At the r2SCAN level, CaMgGa (space group Pnma, No. 62) shows a net magnetization of 0.00 μB/atom.
According to r2SCAN, BaMg$_4$P (space group Cmmm, No. 65) has a net magnetization of 0.00 μB/atom.
According to r2SCAN+D4, LuCdCI (space group P$\bar{3}$m1, No. 164) has a net magnetization of 0.00 μB/atom.
According to r2SCAN, LuZrTcBe (space group P4mm, No. 99) has a net magnetization of 0.00 μB/atom.
According to r2SCAN, MgTa$_2$S$_4$ (space group Imm2, No. 44) has a net magnetization of 0.00 μB/atom.
At the r2SCAN+rVV10 level, PbW2O2Cl6 (space group Immm) shows a net magnetization of 0.00 μB/atom.
According to r2SCAN, BaTl$_7$Pb (space group I4mm, No. 107) has a net magnetization of 0.00 μB/atom.
At the r2SCAN level, YCr$_2$Si$_2$C (space group P4/mmm, No. 123) shows a net magnetization of 0.00 μB/atom.
According to r2SCAN, LiPt2Cu (space group Pmm2) has a net magnetization of 0.00 μB/atom.
At the r2SCAN+rVV10 level, Cr$_2$Se$_3$ (space group R$\bar{3}$c, No. 167) shows a net magnetization of 1.20 μB/atom.
At the r2SCAN level, HfMoZn (space group Imma, No. 74) shows a net magnetization of 0.00 μB/atom.
At the r2SCAN level, Rb$_2$CaSnF$_6$ (space group Fm$\bar{3}$m, No. 225) shows a net magnetization of 0.00 μB/atom.
At the r2SCAN+rVV10 level, Ca3(BO3)2 (space group R-3c) shows a net magnetization of 0.00 μB/atom.
According to r2SCAN+rVV10, BaSrTiSnO$_6$ (space group F$\bar{4}$3m, No. 216) has a net magnetization of 0.00 μB/atom.
At the LDA level, Li$_3$NbO$_4$ (space group Pmmn, No. 59) shows a net magnetization of 0.00 μB/atom.
At the r2SCAN+D4 level, ZrCl$_4$ (space group P2/c, No. 13) shows a net magnetization of 0.00 μB/atom.